DFT results

| Compound | Symmetry | Method | E_form [eV atom⁻¹] |
|---|---|---|---|
| Cs8BaNi5Te10 | Cm, monoclinic | r2SCAN+rVV10 | -0.85 |
| KAlSi3CS6 | R3m | r2SCAN+rVV10 | -0.84 |